Computed values

compound  space group  method  mean atomic volume [Å3/atom]
Au3Zn2Cu6  C2/m, monoclinic  PET-OMat-S (machine-learned potential)  14
HfZrZn2Ga4  I4/mmm, tetragonal  r2SCAN-L  16
La6Sb2AsBr6  P-31m  rev-vdW-DF2  34
MgPb2S3  Immm  r2SCAN+rVV10  23